* rutile germanium dioxide, uniaxial strain ∥ [001]: -2%: DFT (PBEsol) elastic strain energy 5.163 meV atom⁻¹, stress along the uniaxial loading direction (positive for tension) -8.847 GPa
* trigonal HfPt<sub>3</sub>S<sub>8</sub> in #164: DFT (LDA) (remark: doubtful: it includes the strain energy of another functional's geometry) E<sub>form</sub> -0.82 eV/atom
* monoclinic Ag<sub>2</sub>Au<sub>2</sub>SnPbO<sub>4</sub> in #5, (001)-plane biaxial strain: +1%, cell clamped out of plane: hybrid DFT (HSE06) theoretical minimum vertical band gap 1.902 eV
* triclinic LiAgZnSiSe<sub>3</sub>Te in #1: DFT (PBEsol) E<sub>form</sub> -0.49 eV/atom
* PtSBr2 in P21/m, +2% biaxial strain in the (100) plane: vdW-DF-C09 V/N 23.1 A^3/atom
* orthorhombic Pb<sub>2</sub>ZnS<sub>3</sub> in #63, fixed Pb<sub>2</sub>CdS<sub>3</sub> cell: TPSSh theoretical band gap 1.15 eV
* NaLiCa2SbP in Pm: PET-MAD-S 1.6 (machine-learned potential) Debye characteristic temperature from elastic data 283.5 K
* CuNiSb in P4/nmm: DFT (PBEsol) electronic density of states near the Fermi level (within about 0.2 eV) 0.595 states/eV per atom, Hill shear modulus 43.65 GPa, aggregate Young's modulus Y (VRH) 117.2 GPa, stiffness matrix element C11 179.9 GPa, stiffness matrix element C12 70.80 GPa, stiffness matrix element C13 101.4 GPa